Calculated properties

crystal & space group & functional & result \\
\hline
InNb$_{2}$Ti & P4$_{2}$/mmc & DFT-r2SCAN & density of states N(E) averaged over approximately E$_{F}$ ± 0.2 eV 1.303 states/eV per atom \\
CaCoNiSn$_{2}$ & I$\bar{4}$m2 & DFT-PBEsol & bulk modulus B 80 GPa \\